Simulation summary

We ran HSE06 on K4BeAs2 (R-3m, rhombohedral) and found that its magnetic moment per atom is 0.00 μB per atom.
We ran HSE06 on Ba2Cu2O3 (C2/m) and found that its magnetic moment per atom is 0.00 μB per atom.
When L12 Mn3Ir is calculated with r²SCAN, the magnetic moment per atom is 0.93 μB per atom.
We ran r²SCAN on Mn2RhGe3 (Cmmm, orthorhombic) and found that its magnetic moment per atom is 0.00 μB per atom.
We ran HSE06 on In(SeO3)(OH) (P-1) and found that its magnetic moment per atom is 0.00 μB per atom.
We ran HSE06 on LiBO2 (I-42d) and found that its magnetic moment per atom is 0.00 μB per atom.
We ran HSE06 on BaLa2ZnS5 (I4/mcm, tetragonal) and found that its magnetic moment per atom is 0.00 μB per atom.
When Ru5Rh4 (R-3m, rhombohedral) is calculated with r²SCAN+rVV10, the magnetic moment per atom is 0.00 μB per atom.